Calculated properties

## aqueous species TiF(OH)4²⁻, doublet, trigonal-bipyramidal
ωB97M-V/SMD//B3LYP-D4 with no outer waters results
WBO(Ti–F): 0.40
Ti–OH Wiberg bond index (min): 0.53
greatest Wiberg bond index from Ti to a hydroxido ligand: 0.65

## aqueous Si(GeH3)(OH)2-GeH3 + HF reaction (Si–Ge cleavage, SiGe cluster model), microsolvated by 4 extra waters, 1 mol/L etchant, associative route
ωB97M-V/SMD//B3LYP-D4 results
remark: this method missed its lab check; the change with temperature is unreliable; ωB97M-V's barriers for Ge and SiGe are far above those from measured etch rates
largest free energy barrier at 80 °C measured from the reactants or any preceding minimum: 65.0 kJ/mol
decadic logarithm of the Eyring–Polanyi rate per bond in s⁻¹ at 80 °C with etchant at 1 mol dm⁻³: 3.2

## amorphous CaMgSi2O6, reaction Ca-O + H2 → Ca-H + H-O of one molecule with one Ca-O bond, at one 2.47 Å bond picked as typical, with the attacked Ca bonded to 5 O, and the leaving O to 1 Si, 2 Mg and 1 Ca at angles of 92°, 97° and 117° to the bond
r2SCAN+rVV10 results
remark: a learned potential made the glass; other bonds change too; rough, as the saddle's unstable mode wasn't resolved; includes a lasting rearrangement of the glass
change in zero-point energy from the isolated gas molecule and empty glass to the transition state: 0.17 eV

## tetragonal Hf0.5Zr0.5O2 (P42/nmc), epitaxially strained to the (011) plane of the polar phase at +1% biaxial strain, in its own lowest-energy orientation, single Hf16Zr16O64 SQS
PBEsol results
remark: the same calculation in r2SCAN+rVV10 missed its lab check
relative energy with respect to the ferroelectric Pca2_1 film: 60.6 meV per formula unit

## monoclinic Ga1 In1 O4 Zn1 (#10), V_In-Al_Zn associate, cation-ordered structure, In site coordinated by 6 O, average distance 2.19 Å, total magnetic moment 2 μB for q = 0 and 1 μB for q = -1
HISS results
remark: one charge is never the lowest (negative U); the same atoms are lower as another defect; the spin is unsure; such values missed their lab check
emission FWHM at 0 K for electron capture in charge state 0: 0.54 eV

## ZnO (P63mc) with As on 6.25% of the Zn sites (2.6×10²¹ cm⁻³), periodic array of neutral dopants, at the undoped r2SCAN lattice, site symmetry m, no spin-orbit coupling
LAK on r2SCAN geometries results
remark: not checked against measurements; the mass is rough, as the band is strongly mixed
doped-to-undoped band velocity ratio at the Fermi surface, corrected for supercell band folding: 0.84

## ordered Hf0.5Zr0.5O2 (#7), Y_Zr-La_Hf associate, defect with net charge 0 in the polar orthorhombic polymorph, (001) planes occupied alternately by hafnium and zirconium
r2SCAN results
Bader atomic charge at a single Hf site (distance to defect centre: 3.0 Å): 2.62 e
avg. Bader charge (2 O sites, 3.2 Å from defect center): -1.35 e
Bader atomic charge at a single O site (distance to defect centre: 3.3 Å): -0.74 e
Bader atomic charge at a single O site (distance to defect centre: 3.5 Å): -1.33 e
Bader atomic charge at a single O site (distance to defect centre: 3.9 Å): -1.34 e
avg. Bader charge (2 O sites, 4.0 Å from defect center): -1.35 e

## cubic ordered Mg0.75Cd0.25Te (#215), Cu_i, ordered alloy, chemical potentials referenced to the elemental phases
r2SCAN+rVV10 with HSE06 band edges results
remark: a lower state may be missing; not checked against measurements
defect formation energy E^f for a mid-gap Fermi level: 1.04 eV
ground-state defect charge for E_F − E_V = E_g/2: 1 e

## m-HfO2, Li_i-Ti_Hf associate, ground-state configuration in each charge state
r2SCAN results
remark: not checked against measurements
relaxation volume ΔV_rel of the 0 charge state: 0.0 Å^3

## clean Pt(111), ordered monolayer of the phosphonic acid C4H11O3P (R-PO(OH)2 → RPO3* + H2, R = butyl)
rev-vdW-DF2 results
remark: not checked against measurements; a small difference, which magnifies errors
reaction energy ΔE_r per molecule inserted into the monolayer (from 3.75 to 4.28 molecules/nm², negative if downhill): -0.4 eV
reaction energy ΔE_r per molecule inserted into the monolayer (from 4.28 to 5.00 molecules/nm², negative if downhill): 0.2 eV

## fluorite CaF2, V_Ca, net magnetization 1 μB (q = +1), 0 μB (q = 0)
HISS results
remark: from an extrapolated curve; such values missed their lab check
reorganisation energy λ for q = +1, starting at the q = 0 equilibrium geometry: 2.21 eV

## clean AlAs(110), reaction GaCl(g) → GaCl* (adsorption of a growth species), 1.36 nm² cell
RPBE//r2SCAN+rVV10 results
remark: not checked against measurements
E_ads (negative = bound): -0.84 eV

## β-Si3N4 (#176), P_Si-Ge_Si associate, ground-state configuration in each charge state
HSE06 results
remark: not checked against measurements
Ω_rel for q = -1 with E_F at the valence-band maximum: 6.0 Å^3
relaxation volume for q = -1, E_F at the CBM: 3.7 Å^3
linear strain dependence of the formation energy under in-plane biaxial tension on (001), defect charge -1, Fermi level pinned at the valence band edge: -262 meV/%
lowest slope of formation energy vs. tensile strain among defect orientations, uniaxial stress along [100], charge -1, Fermi level at the valence band maximum: -104 meV/%
upper limit over orientations of the formation energy vs. tensile strain slope, uniaxial stress along [100], charge -1, Fermi energy at the valence band edge: -30 meV/%

## bare cubic TaN(100), distorted, C atom (bonded to H and 2 C, and to Ta of the surface; C-C 1.47 to 1.57 Å, C-surface Ta 2.28 Å) of intact adsorbed MgCp2, coverage 0.65 per nm²
r2SCAN ΔSCF on r2SCAN+rVV10 geometries results
remark: its lab check passed, but had no case like this; the thin slab distorts; the surface is metastable, as it has a lower form; partly dissociated, with a bond stretched by over 18%; the slab is probably too thin, so it may be 0.4 eV off
C 1s binding energy (referenced to the Fermi level, calibrated to one measured line): 283.98 eV

## hexagonal La2O3 (#164), Si_La-N_O associate, charge +1, spin 1/2, on the O site with 6 La at a mean 2.73 Å, about Cs symmetry, nucleus: O with 1 Si at 1.65 Å and 3 La at 2.67 to 2.82 Å, 3.15 Å from the atom with the most spin, mean of 2 alike
HSE06 results
remark: this charge is never the stable one
a_iso(¹⁷O): -4.63 MHz
¹⁷O anisotropic HFCC A_aniso (A∥ = A_iso + 2A_aniso): -2.50 MHz
¹⁷O quadrupolar coupling constant C_Q: -3.15 MHz
η_EFG: 0.16
local spin population from Voronoi analysis: 0.016 electrons
s-projected spin magnetization within the atom's PAW sphere: 0.001 electrons

## NbBr5* → NbBr4* + Br* on Si-terminated NbSi2(10-12) with 6.5 Br nm⁻² preadsorbed, slab cell with a surface area of 1.53 nm²
harmonic transition-state theory on rev-vdW-DF2 results
remark: this method missed its lab check on clean surfaces' barriers; the surface itself rearranges; the barrier may be far too high, as the top wasn't joined to the reactant; any barrier to entering the layer is left out; no saddle, as the path falls straight to the products; may be too fast, as any rise to the separated fragments isn't counted
log10 of the reactive sticking coefficient at 300 °C, neglecting site blocking by the layer: -4.5

## cubic N1 W1 (#221), He bound to the N vacancy, He next to 5 N, including the vacancy's formation, He taken from He gas, removed N referred to the pure element
r2SCAN+rVV10 on rescaled r2SCAN geometries results
remark: not checked against measurements; a site further from the vacancy may bind it more
E_sol (no ZPE): 4.67 eV
ΔE_sol (with r2SCAN ZPE correction): 4.79 eV

## Si3H8 on the Si-terminated RhSi(011) surface (MnP type, axes b < a < c) with a precoverage of 7.6 Cl per nm², slab cell with a surface area of 1.58 nm²
RPBE//rev-vdW-DF2 results
remark: the same calculation in rev-vdW-DF2 missed its lab check on clean surfaces; an adsorbed state may be short-lived
E_ad (negative = bound): 0.20 eV

## Ta adatom on Mg(0001)
transition-state theory on RPBE with r2SCAN+rVV10's prefactor results
remark: the same calculation in r2SCAN+rVV10 missed its lab check on barriers; the prefactor is assumed, and may be tenfold off
site-exchange rate per path with a top-layer atom, 25 °C: 5000 s⁻¹
site-exchange rate per path with a top-layer atom, 100 °C: 250000 s⁻¹
site-exchange rate per path with a top-layer atom, 250 °C: 2.1e+07 s⁻¹
site-exchange rate per path with a top-layer atom, 400 °C: 2.4e+08 s⁻¹

## amorphous-phase Zr2Al2O7, one Ne atom, guest in the most stable position of one cell, its centre 2.14 Å from the nearest atom of the empty glass, nearest guest–host pair Ne–O at 2.36 Å
rev-vdW-DF2 on r2SCAN+rVV10 geometries results
remark: not checked against measurements; a learned potential made the glass
dissolution energy (referenced to the free gas, negative if favorable): 1.15 eV

## monoclinic Al7 B1 N8 (#8), Ta_i, ordered alloy
G0W0@r2SCAN + r2SCAN relaxation energies results
remark: a lower state may be missing; spin-orbit coupling matters here, and is left out; less sure for a partly filled d or f shell; a charge may not be stable; the carriers may be the host's own; the host's gap may be too narrow; not converged with the cell's size; not checked against measurements
ε(-1/-2) − E_v: 5.47 eV

## rutile SnO2 (#136), Hg_Sn, q = -1, S = 1/2, ~C_2h
HSE06 results
net unpaired spin on all mercury atoms combined: 0.28 electrons
net unpaired spin on all oxygen atoms combined: 0.71 electrons
net unpaired spin on all tin atoms combined: 0.00 electrons

## baddeleyite (ZrO2), Sc_Zr-La_Zr associate, charge -1, spin 1/2, about C1 symmetry, nucleus: Zr with 7 O at 2.03 to 2.35 Å, 3.84 Å from the atom with the most spin
r2SCAN on HSE06 geometries results
remark: this charge is never the stable one; the isotropic part is numerically unsure by about 3 MHz; the isotropic part lacks core polarization; in a test radical the isotropic part was over 25% off the all-electron value
isotropic ⁹¹Zr HFCC: -0.97 MHz

## amorphous indium-gallium oxide (2:1 In:Ga), O atom (bonded to 3 In and 1 Ga; 2.94 Å from the defect) at an O vacancy holding one H (charge +1; as H on metal; the missing O was bonded to 4 In; nearest metals In at 2.1 Å, In at 2.1 Å, In at 2.4 Å, In at 2.5 Å and Ga at 3.4 Å)
HSE06 on r2SCAN geometries results
remark: such values missed their lab check; a learned potential made the glass
¹⁷O QCC (C_Q): 3.44 MHz

## quartz (SiO2) (#154), F_i, spin state with total moment 0 μB for defect charge +1 and 1 μB for defect charge 0, metastable form of the defect at charge 0
DD-r2SCAN results
remark: the same atoms are lower as another defect; a lower electronic state was found; such values missed their lab check
emission FWHM at 0 K for electron capture in charge state +1: 1.69 eV

## [GeF2(OH)]⁻ in aqueous solution, trigonal-pyramidal coordination, total spin 0
B3LYP-D4/C-PCM with no outer waters results
harmonic frequency of the highest-energy normal mode: 3787 cm^-1

## hexagonal Os (#194), vacancy-mediated migration of Cd, Os-site substitutional–vacancy pair, vacancy also on the Os site
RPBE on r2SCAN geometries results
remark: not checked against measurements
E_m in the (001) plane: 3.00 eV
upper bound on the migration barrier for three-dimensional diffusion: 3.16 eV
highest saddle-point energy for solute jumps, relative to the most stable solute–vacancy pair: 1.13 eV
solute–vacancy binding enthalpy at 0 K (positive when the pair is bound): 0.65 eV

## rutile GeO2 (#136), V_O, net magnetization 1 μB (q = +1), 0 μB (q = 0)
HSE06 + one-dimensional multiphonon theory results
remark: one charge is never the lowest (negative U); from an extrapolated curve; near or past the s-wave limit, so it only shows fast capture; such values missed their lab check badly, and real capture can be far faster
direct multiphonon electron capture cross-section at 300 K, charge state +1: 2.4e-12 cm²
direct multiphonon electron capture cross-section at 150 K, charge state +1: 5.2e-12 cm²
direct multiphonon electron capture cross-section at 450 K, charge state +1: 1.5e-12 cm²
C_n (300 K, direct multiphonon capture, defect charge q = +1 before capture): 5.4e-05 cm³/s
thermal activation energy of σ_n near 300 K, electron capture at q = +1: -0.03 eV

## hydrogenated amorphous silicon, with 10% H (modelled as H12Si108), reaction Si-H + CH3OH → Si-OCH3 + H2 of one molecule with one Si-H bond, at one 1.5 Å bond picked as typical, with the attacked Si bonded to H at 1.50, Si at 2.38, Si at 2.39 and Si at 2.41 Å, and the leaving H to 1 Si
r2SCAN+rVV10 results
remark: this method missed its lab check on reaction energies; a learned potential made the glass; some cells of the glass have a lower form
net reaction energy (zero at infinitely separated molecule and glass, byproduct evolved as free gas, exothermic negative): 0.09 eV

## the gas-phase protolysis IrCl3 + (CH3)2NNH2 → Ir(CH3N(CH3)NH)Cl2 + HCl
PW6B95-D3(BJ)//ωB97X-D3(BJ) results
remark: the same calculation in ωB97M-V missed its lab check on transition metals' reaction enthalpies; strong spin-orbit coupling is left out
enthalpy of reaction at 298 K: -86.3 kJ/mol

## GaN (P63mc) with Hg on 6.25% of the Ga sites (2.7×10²¹ cm⁻³), periodic array of neutral dopants, at the undoped r2SCAN lattice, no spin-orbit coupling
LAK on r2SCAN geometries results
remark: not checked against measurements; the valence band edge is ill-defined
computed centre of gravity of the lowest minority-spin impurity band in the gap above the valence-band edge: 0.12 eV
computed E_IB,bottom − E_V for the lowest minority-spin impurity band in the gap: -0.12 eV
computed E_IB,top − E_VBM for the lowest minority-spin in-gap impurity band: 0.91 eV
filling of the lowest minority-spin impurity-derived band between the VBM and CBM: 85 %
fraction on Hg of the lowest minority-spin impurity band in the gap: 18 %
neighbor-atom character around Hg of the lowest in-gap impurity band in the minority-spin channel: 49 %

## CH3CHCH2* → CH2CHCH2* + H* on Al/Rh-terminated RhAl(110) with 5.9 preadsorbed Al(CH3) per nm², slab cell with a surface area of 1.01 nm²
rev-vdW-DF2 results
remark: the layer rearranges into a higher form than its reference, and a lower one may exist
d_TS(C-H), breaking bond: 1.62 Å
magnitude of the imaginary vibrational wavenumber at the saddle point, slab kept rigid: 771 cm^-1
net atomic Bader charges summed over the adsorbate in the transition state: -0.28 e
zero-point vibrational energy correction to the forward reaction barrier: -0.17 eV